Computed values

According to r²SCAN, N9 Zr8 [#164] has a ΔEf of -1.8 eV per atom. At the r2SCAN with independent particles and HSE06's gap, at long wavelengths level, SrCa(SO4)2 [Pmmn] (gap: HSE06, wavelength: 589, thickness: 500) shows an index of refraction n(λ → ∞) at the independent-particle level of 1.59 and a static birefringence Δn (IPA) of 0.036.